Simulation summary

Experimentally, Si (Fd-3m) has a surface energy of 1.24 J/m² (single crystal, solid-vapour). With PET-OMat-S (machine-learned potential), we obtain for a (0 0 1)-oriented surface of β-tin Si (4.0 Å slab) a surface energy of 0.77 J m-2. Calculations on the (100) surface of In3Cu5O4 [P2] (9.0 Å film) with SevenNet-0 (machine-learned potential) yield a surface energy of 0.31 J m-2. With MACE-MPA-0 (machine-learned potential), we obtain for the (11-20) surface of Y2SSe2 [P-6m2] (8.8 Å film) a surface energy of 0.58 J m-2. With r2SCAN, we obtain for a (0 0 1)-oriented surface of RhRu2 [#12] (18.4 Å slab) a surface energy of 2.63 J m-2. Calculations on the (11-20) surface of Ga2NP [P3m1] (3.5 Å film) with PBE+D3(BJ) (remark: doubtful: it includes the strain energy of another functional's geometry) yield a surface energy of 0.82 J m-2. Calculations on the (010) surface of SnSiO4 [Cmmm] (16.1 Å film) with PBEsol yield a surface energy of 1.29 J m-2. Calculations on a (11-20)-oriented surface of w-InN (10.7 Å slab) with PBEsol+D3 (remark: doubtful: it includes the strain energy of another functional's geometry) yield a surface energy of 1.59 J m-2. Calculations on a (1 1 1)-oriented surface of Ag3Zn [#221] (11.5 Å slab) with PET-MAD-S 1.6 (machine-learned potential) yield a surface energy of 0.89 J m-2. Calculations on a (11-20)-oriented surface of C2CrTi [#166] (7.3 Å slab) with PBEsol (remark: doubtful) yield a surface energy of 3.14 J m-2. As measured, CTa (phase not stated) has a mean surface energy of 1.29 J/m² (1373 K). Calculations on a (1 1 0)-oriented surface of zinc-blende CTa (11.8 Å slab) with PET-OMat-S (machine-learned potential) yield a surface energy of 2.02 J m-2. Calculations on a (1 1 0)-oriented surface of C2GeSi3 [#20] (9.1 Å slab) with PET-OMAD-S (machine-learned potential) yield a surface energy of 1.47 J m-2. With rigid-ion Morse (force field), we obtain for a (0 1 0)-oriented surface of GeO4Zr [#11] (5.6 Å slab) a surface energy of 2.11 J m-2. With LDA, we obtain for a (11-20)-oriented surface of Hg2SSe2TeZn2 [#160] (4.3 Å slab) (remark: doubtful: it includes the strain energy of another functional's geometry) a surface energy of 0.24 J m-2. With r2SCAN, we obtain for the (110) surface of TiRhCoAl [P4mm] (6.4 Å film) (remark: doubtful: it includes the strain energy of another functional's geometry) a surface energy of 1.83 J m-2. With MACE-MPA-0 (machine-learned potential), we obtain for a (10-10)-oriented surface of CoRh [#166] (4.5 Å slab) a surface energy of 2.13 J m-2. With PBE, we obtain for a (0 0 1)-oriented surface of O4TiZr [#13] (10.2 Å slab) a surface energy of 1.03 J m-2. Calculations on a (0001)-oriented surface of beta-Ge3N4 (4.7 Å slab) with MACE-MPA-0+D3(BJ) (machine-learned potential) yield a surface energy of 2.01 J m-2. With PBEsol, we obtain for a (10-10)-oriented surface of Co2NiSi6 [#164] (6.5 Å slab) a surface energy of 2.13 J m-2. Calculations on a (0 1 0)-oriented surface of CHfN2Zr2 [#71] (9.2 Å slab) with WC (remark: doubtful: it includes the strain energy of another functional's geometry) yield a surface energy of 1.78 J m-2. With PBEsol, we obtain for a (1 1 1)-oriented surface of Al3Ir [#221] (6.7 Å slab) (remark: doubtful: the k-mesh, or the interpolation on it, may be too coarse) a surface energy of 1.11 J m-2. Calculations on the (11-20) surface of GaAlAs2 [R3m] (8.0 Å film) with PBEsol yield a surface energy of 0.74 J m-2. With PBE, we obtain for a (1 0 0)-oriented surface of Bi3Ca2K5 [#139] (5.7 Å slab) a surface energy of 0.23 J m-2. With PBE, we obtain for a (0 0 1)-oriented surface of rock-salt HfN [#225] (6.8 Å slab) a surface energy of 1.45 J m-2. Calculations on a (0 0 1)-oriented surface of rock-salt NTi [#225] (6.3 Å slab) with PBE (remark: doubtful: it includes the strain energy of another functional's geometry) yield a surface energy of 1.15 J m-2. Calculations on the (010) surface of TiMo [Cmme] (6.8 Å film) with EAM (force field) yield a surface energy of 1.75 J m-2. With SCAN, we obtain for a (11-20)-oriented surface of PTa [#187] (13.1 Å slab) (remark: doubtful: it includes the strain energy of another functional's geometry) a surface energy of 2.76 J m-2. With PBE, we obtain for a (0 1 0)-oriented surface of GeNi2Si [#31] (5.3 Å slab) a surface energy of 1.59 J m-2. With PBE, we obtain for a (1 0 0)-oriented surface of GeHfSi3Ti [#5] (6.4 Å slab) (remark: doubtful: it includes the strain energy of another functional's geometry) a surface energy of 1.71 J m-2. Calculations on a (0 0 1)-oriented surface of MnP-type GePt [#62] (6.1 Å slab) with LDA (remark: doubtful: it includes the strain energy of another functional's geometry) yield a surface energy of 1.36 J m-2. Calculations on a (0 1 0)-oriented surface of BBeLiO3 [#2] (11.9 Å slab) with LAK (remark: doubtful: it includes the strain energy of another functional's geometry) yield a surface energy of 1.44 J m-2. As measured, the (110) surface of TeZn (F-43m) has a surface energy of 0.56 J/m² ((110) face, fracture energy, fracture experiments). With PET-OMAD-S (machine-learned potential), we obtain for a (1 1 0)-oriented surface of zinc-blende TeZn (13.0 Å slab) a surface energy of 0.32 J m-2. With vdW-DF-C09, we obtain for the (100) surface of CaAg [Cmcm] (6.1 Å film) a surface energy of 1.07 J m-2.